initially adsorbate-free Mo(110) slab with H added at an areal density of 4.8 nm⁻², recoil ejection of Mo from the surface, kick along the outward normal to the Mo atom, which has 10 Mo-Mo and 2 Mo-H bonds to the surface and lies 1.10 Å below the highest atom, 0.84 nm² cell at 0 K, one trajectory after a recoil of 8.122 eV by r2SCAN molecular dynamics => atomic-sphere magnetic moment of the Mo at t = 139.39 fs 4.45 Bohr magnetons, atomic-sphere magnetic moment of the Mo at t = 181.19 fs 4.53 Bohr magnetons